Computed values

Within PBEsol+D3(BJ), sodium silver thallium sulfide (Na2AgTl3S6) in C2/m, #12 (remark: doubtful: it includes the strain energy of another functional's geometry) is found to have a formation energy referenced to the R-3m phases of AgTlS2 and NaTlS2 of 10.94 meV atom⁻¹.